First-principles data

* clean NiSi(010) (Pnma setting, b the shortest axis), surface Ni atom (bonded to H and 4 Si, and to C and B of the adsorbate; 0.2 Å above the adsorbate-free surface's top heavy atom) beside intact adsorbed BMe3, at a coverage of 0.89/nm²: RPBE ΔSCF on r2SCAN+rVV10 geometries (remark: its lab check passed, but had no case like this; the thin slab distorts; the surface is metastable, as it has a lower form; its calibration, in a metal, may not carry over) core-level Ni 2p3/2 binding energy (from the Fermi level, calibrated to one measured line) 853.11 eV